Computed values

crystal & symmetry & system & method & mean atomic volume [Å³ per atom] \\
\hline
PtAlO$_{4}$ & Pmmm & - & r2SCAN meta-GGA & 10 \\
MnFe$_{2}$Pt$_{2}$Ni$_{5}$ & P4mm & [001] axis strained uniaxially by -3.6% & PET-OMat-S (machine-learned potential) & 12 \\